Simulation summary

Ni3Ge0.25Ga0.75 [Pm-3m], random alloy by r²SCAN → energy of formation -0.3 eV/atom
CuAu-I ordered InGaAs2 [P-4m2], S on As's site next to a vacancy of Ga, an ordered alloy by HSE (remark: shallow levels aren't counted) → lowest stable charge -2 e
(010)-oriented monoclinic yttrium niobate surface, 2 O termination above Y by r²SCAN → outer atoms move out from slab middle (O) -0.03 Å
(100)-oriented Ho2 S4 Zn1 surface [Pnma], Ho termination above 2 S by r²SCAN → outer atoms move out from slab middle (Ho) -1.55 Å